First-principles data

Y2Ag3ZnAl4 in P-4m2 / r2SCAN / unscreened plasma energy of the conduction electrons: 5.43 eV / lowest bare plasma energy over all polarisations: 5.10 eV / energy of the lowest-lying plasmon: 12.64 eV / Q_LSP (−ε′/ε″) at 633 nm: 0.07 / fraction of incident sunlight absorbed by an opaque specimen: 38 % / T_vis of a 10 nm film: 36 %
La2YZrO in P4/mmm / r²SCAN+rVV10 / unscreened plasma energy of the conduction electrons: 3.14 eV / energy of the lowest-lying plasmon: 9.60 eV / Q_LSP (−ε′/ε″) at 633 nm: 0.54 / fraction of incident sunlight absorbed by an opaque specimen: 35 % / T_vis of a 10 nm film: 26 % / spectral extent of optical hyperbolicity: 0.00 eV
cubic Mg1 Pt1 in #221 / r2SCAN / unscreened plasma energy of the conduction electrons: 7.57 eV / energy of the lowest-lying plasmon: 15.59 eV / Q_LSP (−ε′/ε″) at 633 nm: 0.77 / fraction of incident sunlight absorbed by an opaque specimen: 26 % / T_vis of a 10 nm film: 26 % / average imaginary part of the interband relative permittivity (800–2500 nm): 19
Ti3CrCo2 in P4/mmm / r2SCAN / unscreened plasma energy of the conduction electrons: 3.68 eV / lowest bare plasma energy over all polarisations: 3.15 eV / energy of the lowest-lying plasmon: 16.07 eV / fraction of incident sunlight absorbed by an opaque specimen: 46 % / T_vis of a 10 nm film: 17 % / spectral extent of optical hyperbolicity: 0.00 eV